Computed values

Calculations on a surface Ir atom (bonded to 9 Ir, and to Cl of the adsorbate; 1.2 Å below the adsorbate-free surface's top heavy atom; one of 2 alike) beside intact adsorbed MoO2Cl2 on (2×2)-O_fcc/Ir(111) at θ_O = 0.25 (coverage = 0.98/nm2) with r2SCAN+rVV10 (remark: a bond of the surface opens) yield a minimum bond distance r_min(Ir–Ir) of 2.68 Å, a longest Ir–Ir bond of 2.76 Å and a d(Ir–Cl_ads) of 2.41 Å.